Computed values

Y–Au pair (neutral atoms, isolated), lowest electronic state found, head-on collision, vs. center-of-mass energy by scalar-relativistic CCSD(T) (remark: not checked against measurements) -> distance of closest approach (at 1 eV) 1.967 Å, distance of closest approach (at 3 eV) 1.880 Å, distance of closest approach (at 10 eV) 1.701 Å, distance of closest approach (at 30 eV) 1.472 Å, distance of closest approach (at 100 eV) 1.201 Å
reaction SrBr2(g) + e⁻ → SrBr(g) + Br⁻(g) by ωB97M-V//ωB97X-D3(BJ) (remark: not checked against measurements) -> thermochemical threshold energy at 0 K 1.10 eV
polar orthorhombic (Pca21) HfO2 with Zr on 75% of the cation sites, with the dopants filling adjacent cation planes in turn, normal to the polar phase's b axis, stress-free, Zr24Hf8O64 cell, single domain, axis 1 the long one and 3 along the polarization as counted from fluorite by r2SCAN (remark: not checked against measurements) -> elastic constant C44 89 GPa, elastic constant C55 87 GPa, elastic constant C66 126 GPa
H_i defect in amorphous In-Ga-Zn oxide, cation ratio In:Ga:Zn = 1:1:4, sample #5, 156 atoms by HSE06 + transition-state theory with r2SCAN prefactors (remark: a learned potential made the glass; the activation energy is too high, to judge by measurements) -> log10 of the defect's diffusivity in cm²/s (charge +1, at 100 °C) -18.7, log10 of the defect's diffusivity in cm²/s (charge +1, at 200 °C) -14.8, log10 of the defect's diffusivity in cm²/s (charge +1, at 300 °C) -12.3, log10 of the defect's diffusivity in cm²/s (charge +1, at 400 °C) -10.6
bare Ge(100), with buckled dimers (p(2×2)), etch step CCl4(g) → CCl3 (on 1 Ge) + Cl (on 1 Ge) (CCl4 breaking its C-Cl bond), 1.28 nm² cell by rev-vdW-DF2//r2SCAN+rVV10 (remark: not checked against measurements) -> adsorption energy before reaction (negative if bound) -0.41 eV, reaction energy (from the separated reactants to the product) -2.52 eV
RuO2(110)-supported W_3 cluster (bare support), lowest-energy configuration found, surface reaction allowed by RPBE (remark: the same calculation in r2SCAN+rVV10 missed its lab check; it reacts with the surface, and a lower structure may well be missing; the slab's magnetism may be an artefact) -> binding energy per atom against isolated adatoms (positive if bound) -0.29 eV, energy per atom relative to the bulk metal -0.69 eV, binding energy per atom against free atoms (positive if bound) 8.35 eV
hydroxylated wurtzite ZnO(0001), with 5.6 bridging OH per nm², F atom (bonded to Zn of the surface; accepting 2 H bonds from O) of reacted HF (split into F (on Zn) and H (on O)), coverage 0.92 per nm² by r2SCAN on r2SCAN+rVV10 geometries (remark: the slab has an unscreened polarization field; other products may be lower) -> Bader charge of F (ground state) -0.79 e, Bader charge of F (with the core hole, counting its charge) -0.02 e, adsorbate's gain of Bader electrons with the core hole (which overstates the charge transfer) 0.23
SiCl3N(CH3)2 adsorbed on Si-terminated hexagonal MoSi2(10-11) by optB88-vdW//rev-vdW-DF2 (remark: the same calculation in rev-vdW-DF2 missed its lab check on binding energies) -> harmonic free energy of adsorption at 10 Pa (200 °C) 0.54 eV, harmonic free energy of adsorption at 10 Pa (300 °C) 0.81 eV, harmonic free energy of adsorption at 10 Pa (400 °C) 1.07 eV
bare silicon (001) surface with a 2×1 reconstruction, gain peak (mostly the antisymmetric Si-H stretch of SiH2 bonded to Si) in the infrared difference spectrum (after less before, reacting groups only, field normal to the surface, 20 cm-1 line width) of the step Si2H6(g) → Si2H5* + H* (at the two atoms of one dimer (bare Si and bare Si)), 2.4 nm² per periodic cell by r2SCAN+rVV10 (remark: not checked against measurements; this method's intensities are noisy on Si and Ge, and weak ones by twofold or more; the product may have lower forms) -> infrared intensity gained (per cell, as that of one line of the same height) 40 km/mol
amorphous In-Ga-Zn-O (In:Ga:Zn = 1:2:1), O atom (bonded to 1 Ga and 3 Zn; 2.70 Å from the defect) at interstitial H (charge -1; as a hydroxyl; nearest metals Zn at 2.3 Å, Zn at 2.4 Å, Ga at 2.5 Å, In at 2.7 Å and In at 3.0 Å) by HSE06 on r2SCAN geometries (remark: such values missed their lab check; a learned potential made the glass; metals trap two of the electrons, and in HSE06 such forms are almost never as stable as charge +1) -> quadrupole coupling C_Q of ¹⁷O 1.90 MHz
initially bare amorphous Al2O3 surface at an adsorbed HCl coverage of 5.4 nm⁻², 1.11 nm² slab cell by r2SCAN+rVV10 (remark: a rebuilt layer, which a real surface needn't reach; from a provisional projection; one patch of a glass that a learned potential made) -> mean ICOHP of the intact back bonds to Al before the modification (surface O bonded to 1 H of the added atoms) -7.21 eV, mean ICOHP of the intact back bonds to Al after the modification (surface O bonded to 1 H of the added atoms) -5.14 eV
titanium (P63/mmc, hexagonal), O atoms dispersed at random in the lattice interstices, defect-to-lattice-site ratio 3.1:100, frozen ions, orientationally averaged by r2SCAN + Kubo-Greenwood on PBEsol geometries (remark: not checked against measurements; the extrapolation to zero broadening is over 20% unsure) -> residual resistivity 32.2 μΩ cm, residual resistivity per defect concentration 10 μΩ cm per % of sites
gas-phase reaction MoO3 → MoO2 + O by a collision-limit estimate on CCSD(T)//PBE0-D3(BJ) (remark: not checked against measurements; a large T1 diagnostic) -> log10 of an upper bound on the high-pressure rate constant in s⁻¹ (200 °C) -45.1, log10 of an upper bound on the high-pressure rate constant in s⁻¹ (300 °C) -34.1, log10 of an upper bound on the high-pressure rate constant in s⁻¹ (400 °C) -26.4
amorphous SiO2 with 4.1 OH per nm², reaction MoOF4 → MoOF3* + F* at a full inhibitor layer of bis(dimethylamino)dimethylsilane (bound by SiMe2(NMe2)2 + H* → SiC4H12N* + C2H7N; 2.1 per nm²), 1.45 nm² cell, gas at 10 Pa by transition-state theory on r2SCAN+rVV10 (remark: not checked against measurements; from a constrained structure, not a true saddle; one patch of a glass that a learned potential made; the slab has a lower form; with estimated vibrations) -> log10 of the prefactor of the reaction from the adsorbed state in s⁻¹ (400 °C) 13.4, log10 of the rate constant of the reaction from the adsorbed state in s⁻¹ (400 °C) 0.3
gaseous GaMe2(CF3), name: dimethyl(trifluoromethyl)gallium by binary-encounter-Bethe (BEB) theory on Hartree-Fock orbitals with an ωB97M-V threshold (remark: not checked against measurements) -> total electron-impact ionization cross section at 100 eV 12.5 Å², total electron-impact ionization cross section at 200 eV 10.8 Å², total electron-impact ionization cross section at 500 eV 6.95 Å², total electron-impact ionization cross section at 1000 eV 4.41 Å²
Si0.5Ge0.5(100)-(2×1), with one H on each dimer atom, reaction Ge-H* + SiH2Cl2 → Ge-Cl* + SiH3Cl, 1.22 nm² cell by rev-vdW-DF2//r2SCAN+rVV10 (remark: r2SCAN+rVV10 missed its lab check on barriers; one random arrangement of the alloy) -> activation barrier (from the adsorbed state) 1.18 eV, transition-state energy (relative to the separated reactants) 0.89 eV